DFT results

| Crystal | System | Method | Remark | d_F-C [Å] | F–Al bond length to the surface [Å] | Height above the topmost non-hydrogen atom of the adsorbate-free surface [Å] |
|---|---|---|---|---|---|---|
| pristine AlN (10-10) facet | F atom (bonded to C, and to Al of the surface) of intact adsorbed hexafluorobutadiene, adsorbed at an areal density of 1.08/nm² | r2SCAN+rVV10 | at best metastable, as a reacted form is lower | 1.45 | 1.95 | 1.7 |